Simulation summary

compound, symmetry, method, result
PtAu8Zn2, C2/m, r2SCAN, computed bandgap energy 0.00 eV
pyridine iodine monochloride, "P2_1/m, No. 11", r2SCAN+rVV10, electron effective mass along b 3.9 m_0; m_e* along c 3.9 m_0; electron effective mass perpendicular to the bc plane 8.0 m_0
aluminium orthophosphate, "P2_1, No. 4", r2SCAN, occupation n_3p per Al atom 0.7; centroid of the occupied Al 3p PDOS (E_VBM = 0) -4.38 eV; occupation n_3p per P atom 1.1; centroid of the occupied P 3p PDOS (E_VBM = 0) -5.20 eV; occupation n_2p per O atom 5.1; centroid of the occupied O 2p PDOS (E_VBM = 0) -2.69 eV
barium bismuth gallium oxide (BaBiGaO4), "P2_1/m, No. 11", HSE06, "computed smallest direct band-gap energy E_g,dir 4.15 eV; computed band gap in the presence of spin-orbit coupling 3.98 eV; computed minimum vertical band gap in the presence of SOC 4.01 eV"